* amorphous InGaZnO4 of low density (4.75 g/cm³), O atom (bonded to 3 In at 2.08 to 2.12 Å), defect-free, quenched sample 6: r²SCAN with semicore states (remark: such values missed their lab check; a learned potential made the glass) quadrupole coupling C_Q of ¹⁷O 3.45 MHz